formula & space group & theory & HSE06 frequency of the strongest IR mode [1/cm] & maximum IR mode intensity calculated with HSE06 [km/mol per formula unit] & total IR intensity per unit volume (HSE06) [km/mol per Å³] & HSE06-calculated ratio of the strongest infrared line's strength to the summed strength of all lines [%] & HSE06 maximum zone-center phonon frequency without the non-analytical term correction [1/cm] \\
\hline
triclinic Cu$_{5}$O$_{2}$(AsO$_{4}$)$_{2}$ & #2 & hybrid DFT (HSE06) & 781 & 1301 & 45.93 & 14 & 870 \\